Simulation summary

lead tantalum sulfide (PbTa3S6) (P63/mcm, no. 193), r2SCAN-relaxed structure by r²SCAN + SOC + Boltzmann transport with a constant mean free path (remark: the same calculation in r2SCAN missed its lab check; so anisotropic that a polycrystal's value can lie far from the mean) → apparent carrier density from the size of the mean Hall coefficient at 295 K 0.518 ×10²² cm⁻³, Hall mobility at 295 K per nm of mean free path 3.05 cm²/(V s)